r2SCAN gives a Zn atom (bonded to 4 O; 2.89 Å from the defect) at interstitial H (charge -1; as H on metal; nearest metals Zn at 1.8 Å, Zn at 1.8 Å, Zn at 2.6 Å, Zn at 2.8 Å and Zn at 2.8 Å) in amorphous Ga-Zn oxide (Ga:Zn = 1:5) (remark: not checked against measurements; a learned potential made the glass; usually not the lowest form at this charge; without the cell's charged background, about 0.2 eV higher per unit of positive charge; with the core hole its sign may differ) an initial-state ΔBE(Zn 1s) vs. the Zn mean in the defect-free film of -0.05 eV and an initial-state Zn 1s core-level binding energy shift relative to the same atom in the defect-free structure of -0.09 eV.

HSE06 predicts that a complex of a missing oxygen atom and tungsten on the hafnium site in monoclinic HfO₂ [P2₁/c, no. 14] (charge -1, spin 3/2, on the O site with 3 Hf at a mean 2.08 Å, about C1 symmetry, nucleus: Hf with 7 O at 2.07 to 2.27 Å, 3.51 Å from the atom with the most spin) (remark: hardly checked against measurements for such a metal; the isotropic part lacks core polarization) has an A_iso(¹⁷⁷Hf) of 3.81 MHz and an axial part (A∥ − A_iso)/2 of the ¹⁷⁷Hf hyperfine tensor of 0.31 MHz.

r2SCAN+rVV10 predicts that the band of the Si-O stretch of OH bonded to Si (mixed with the motion of the slab's own bonds; the higher in wavenumber of 2 such; 4 modes per cell) at the reacting site before the step O-H* + O-MoOCl3* → (O)2MoOCl2* + HCl (earlier: MoOCl4 binds at O-H and loses Cl as HCl) on a-SiO₂ (4.1 OH/nm²) (cell area 1.5 nm²) (remark: such values missed their lab check in r2SCAN+rVV10; one small patch, and a learned potential made the glass) has a harmonic band position averaged over modes with intensities as weights of 1022 cm^-1 and a harmonic frequency of the deuterated isotopologue (D replacing H) of 1003 cm^-1.

DD-PBE0 on HSE06 geometries gives a complex of a missing phosphorus atom and silicon on the gallium site in zinc blende GaP (charge +1, spin 1/2, about Cs symmetry, nucleus: Ga with 4 P at 2.35 to 2.39 Å, 3.91 Å from the atom with the most spin, mean of 2 alike) (remark: this charge is never the stable one; the isotropic part lacks core polarization) a gallium-69 contact hyperfine constant of 83.3 MHz and a dipolar hyperfine coupling T(⁶⁹Ga) (A∥ = A_iso + 2T) of 7.07 MHz.

r2SCAN gives substitutional Ru (for Sc) at the Al₃Sc/wurtzite-AlN (111)/(0001̄) coincidence interface, AlN N-terminated (Γ = 1/1.16 atoms/nm², 4:13 interface supercell, twisted by 13.9°, AlN lattice strained 3.2% and 3.2%) (remark: not checked against measurements; an idealized interface, with no sites tried inside the AlN) a lowest segregation energy, referenced to a substitutional site in bulk Al₃Sc (negative values favour segregation) of -1.27 eV.

harmonic transition-state theory on RPBE//rev-vdW-DF2 gives the reaction NiCp(NO)* → Ni(Cp)* + NO* on Si-terminated NiSi2(111) precovered with 2.6 N(CH3)2 per nm² (surface cell area 1.15 nm²) (remark: may be too fast, as any rise to the separated fragments isn't counted; the reactant is unbound in this method, so this means little) a log10 of the forward rate constant in s⁻¹ at 200 °C of 8.1, a log10 of the forward rate constant in s⁻¹ at 300 °C of 8.9 and a log10 of the forward rate constant in s⁻¹ at 400 °C of 9.4.

ωB97M-V/C-PCM//B3LYP-D4 predicts that the aqueous cleavage of the B-N bond of B(NH2)(OH)-NHB(NH2)2 (a cluster model of boron nitride) by HF (3 further explicit waters, etchant at 1 mol/L, associative path) (remark: this method missed its lab check; the change with temperature is unreliable; probably overstates the barrier, as another protonated group would leave first) has a lg(k/s⁻¹) per bond from Eyring theory at 80 °C and c(etchant) = 1 mol/L of 4.3.

RPBE//rev-vdW-DF2 predicts that the reaction CH3CHCH2N(CH3)CH3* → CH3CHCHN(CH3)CH3* + H* on Al-terminated Ni2Al3(10-11) (remark: not checked against measurements) has an energy change of the surface reaction, each species adsorbed on its own of -0.01 eV.

r2SCAN predicts that the 9 non-hydroxyl O atoms (those within 4 Å of the defect) at interstitial H (charge -1; as a hydroxyl; nearest metals Zn at 2.6 Å, In at 2.7 Å, In at 3.0 Å, In at 3.1 Å and In at 3.1 Å) in a-In–Ga–Zn–O with cation ratio In:Ga:Zn = 2:1:1 (remark: not checked against measurements; a learned potential made the glass; metals trap two of the electrons, and in HSE06 such forms are almost never as stable as charge +1; includes a lasting rearrangement of the glass; without the cell's charged background, about 0.2 eV higher per unit of positive charge) has an average initial-state O 1s BE shift vs. the same atoms in the defect-free cell of -0.11 eV.

HSE06 at r2SCAN's lattice gives a complex of phosphorus on the tellurium site and indium on the cadmium site in sphalerite-type CdTe (charge 0, C3v symmetry, local vibrational mode: the 2nd highest of 2, 2-fold degenerate) a harmonic vibrational frequency (64-site supercell, single k-point) of 291 cm^-1.

LAK with a full core hole on r2SCAN geometries gives an O atom (neighbours Ga at 1.92 Å (which has 3 O), In at 2.19 Å (6 O), In at 2.21 Å (5 O), In at 2.42 Å (6 O); 2.7 Å from the defect) at an O vacancy (charge 0; the missing O was bonded to 2 In and 2 Ga; nearest metals Ga at 1.6 Å, Ga at 1.7 Å, In at 2.6 Å, In at 2.8 Å and Ga at 3.4 Å) in amorphous In-Ga mixed oxide with a molar In-to-Ga ratio of 2:1 (remark: such values missed their lab check; a learned potential made the glass; includes a lasting rearrangement of the glass) an O K-edge NEXAFS onset shift referenced to the same atom without the defect of -0.55 eV and a defect-induced shift of the same atom's O K-edge absorption centroid of 0.19 eV.

DD-RSH-CAM + a hydrogenic model with r2SCAN's band mass predicts that interstitial Na in Al4Sb3As [P-43m] (an ordered alloy) (remark: a lower state may be missing; spin-orbit coupling matters here, and is left out; this method missed its lab check) has a (0/+1) defect level above the top of the valence band of 1.45 eV and a donor ionization energy (0/+1) of 0.02 eV.

r2SCAN gives an added argon atom in amorphous Ru₅₀Ta₅₀ (in one cell, at the most stable site, with nearby atoms Ta 2.55, Ru 2.63, Ta 2.64, Ta 2.76, Ru 2.89, Ta 2.90, Ta 3.24 Å away) (remark: a most stable site has a host atom moved to another place, and a lower one may have been missed; a learned potential made the glass) a partial charge on argon from Bader analysis of -0.27 e, an approximate partial volume of Ar of 23.7 Å3 and a Δr_max over all host atoms (found for Ta) of 1.72 Å.

r2SCAN gives the O atom (of those within 4 Å) whose 1s level changes most at an O vacancy (charge 0) in a-In–Ga–Zn–O with cation ratio In:Ga:Zn = 3:2:1 (remark: such values missed their lab check; a learned potential made the glass; some sites may ionize in a larger cell; some sites aren't minima in HSE06; some sites include a lasting rearrangement of the glass) an average absolute ¹⁷O quadrupole coupling constant C_Q for 32 sites of 4.10 MHz, a smallest absolute ¹⁷O NQCC (C_Q) of 32 oxygen sites of 1.98 MHz, a ¹⁷O C_Q magnitude (max of 32 sites) of 5.84 MHz, a SD (1σ) of abs(C_Q) for ¹⁷O over 32 sites of 1.22 MHz, a 7-site mean of the magnitude of C_Q = eQV_zz/h for O-17 bound to 2 In and 1 Ga of 4.49 MHz and a mean magnitude of the nuclear quadrupole coupling constant C_Q of ¹⁷O over the 3 sites bonded to 3 In of 5.26 MHz.

ωB97M-V/SMD//B3LYP-D4 gives the second intermediate in the aqueous oxidation of the Si-Si bond of SiH2(NH2)-SiH3 (a cluster model of silicon-rich nitride) by HO2⁻ (3 further explicit waters, etchant at 1 mol/L, multistep oxidation; at this point: adduct) a Wiberg bond index of the Si–Si bond to the leaving group of 0.89, an intrinsic atomic orbital (IAO) charge on the Si center of 0.89 e, an IAO charge on the leaving Si of 0.27 e and a Wiberg index of the Si–O bond just formed of 0.41.

PBEsol predicts that rock salt GaN with Ca on 25% of the cation sites and Sn on 25% of the cation sites (stress-free, one quasi-random Ga24Ca12Sn12N48 cell) (remark: the same calculation in r2SCAN+rVV10 missed its lab check) has an energy relative to the wurtzite phase of 236.0 meV per formula unit.

r2SCAN+rVV10 gives Sc-substituted Pbca HfO₂ (antipolar orthorhombic), Sc/(all cations) = 6.25%, compensating O vacancy site fraction = 1.56% (on a (111) polar-phase template at 0% epitaxial strain, in its own energetically favored orientation, one Hf₃₀Sc₂O₆₃ quasirandom configuration) (remark: not checked against measurements) a calculated electronic band gap (counting any defect levels) of 4.0 eV.

RPBE on rescaled rev-vdW-DF2 geometries predicts that outward diffusion of O at the Si-terminated IrSi(011) surface (axes b < a < c, the most weakly bound atom of an adsorbed layer of 5.1 O atoms/nm² (4 per cell), with the others left on the surface, from its most stable site 2.15 to 4.3 Å deep to that up to 2.15 Å deep) (remark: not checked against measurements; the layer reconstructs the surface, and other reconstructions may be lower; a whole plane shifted sideways, so it may depend on the slab's size; metastable, as a structure with another adatom moved lies lower; the saddle leads to a state with a displaced host atom; the saddle leads to a state with another adatom moved; not the effective barrier, as the route passes a lower minimum that would trap the atom) has a saddle-point energy relative to the initial site, ZPE not included of 0.69 eV.

ωB97M-V/SMD//B3LYP-D4 gives the Si(OSiH₃)₃-OSiH₃ + 2 HF reaction (aqueous, Si-O cleavage, SiO₂ cluster model) (associative route in 1 M pre-associated etchant with 3 extra explicit solvent waters) (remark: this method missed its lab check; in ωB97M-V/SMD it lies below a neighboring minimum, so is no barrier from that side) a Gibbs energy ΔG of transition state 2 (transfer of hydrogen) relative to the infinitely separated reactants at 25 °C of 54.1 kJ/mol.

r2SCAN+rVV10 gives a cluster of 2 Nb atoms on the clean rutile TiO₂(110) surface (minimum-energy configuration found, non-reacted with the surface) (remark: this method missed its lab check; rests on an intact structure that is metastable against reacting with the surface; its magnetic state differs between methods; depends on the slab's thickness) an island binding energy per atom with respect to well-separated adatoms (> 0 if bound) of 0.36 eV, an energy to remove one atom from the cluster as an isolated adatom of 0.73 eV, an E_f/atom, referenced to the bulk metal of 1.67 eV and an E_b/n relative to isolated gas-phase atoms (positive = bound) of 5.09 eV.

r2SCAN predicts that interstitial argon diffusion in CoSi₂ [Fm3̄m, no. 225] (in its stable configuration Ar displaces Co and occupies its site, at the highest-energy transition state for 3D diffusion, Ar coordinated by 8 Si and 2 Co, host Co off its regular sites) has an Ar LVM energy (lowest of 3 modes, fixed host) of 23 meV, an Ar vibrational energy ħω (middle of three modes, frozen host lattice) of 27 meV and a highest Ar vibrational frequency ħω in the rigid-lattice approximation of 30 meV.

PBEsol ΔSCF on r2SCAN+rVV10 geometries gives a surface Zn atom (bonded to 3 O, and to O of the adsorbate; 0.1 Å above the adsorbate-free surface's top heavy atom) beside intact adsorbed HCOOH on bare wurtzite ZnO(10-10) (coverage 0.75 per nm²) (remark: at best metastable, as a reacted form is lower) a Zn 2p3/2 binding energy shift relative to the substrate peak of 0.14 eV.

HSE06 on r2SCAN geometries predicts that 4H-SiC (P63mc) with Tl on 2.78% of the C sites (1.3×10²¹ cm⁻³) (periodic array of neutral dopants, site beside 4 Si (hexagonal), at the undoped r2SCAN lattice, site symmetry 3m, no spin-orbit coupling) (remark: not checked against measurements; another form is close in energy, and other methods may prefer it) has a calculated Tl p in-gap level position (minority spin, mean) relative to the valence band maximum of 1.50 eV, a calculated minority-spin Tl p gap-level bottom above the VBM of 1.36 eV, a calculated top of the minority-spin Tl p level in the gap above the valence band edge of 1.58 eV, an occupation of the minority-spin Tl p level in the band gap of 100 % and a Tl character of the minority-spin Tl p level in the band gap of 33 %.

RPBE//r2SCAN+rVV10 predicts that the ligand transfer F* + AlCl(CH3)2 → Cl* + AlF(CH3)2, which hands Cl to a top Zn atom (originally bonded to 5 F; already with 1 Cl in place of as many F) on (110)-oriented ZnF₂ surface (1.65 nm² surface cell) (remark: not checked against measurements; other bonds change too) has a reaction energy before product desorption, relative to the separated reactants of 0.10 eV.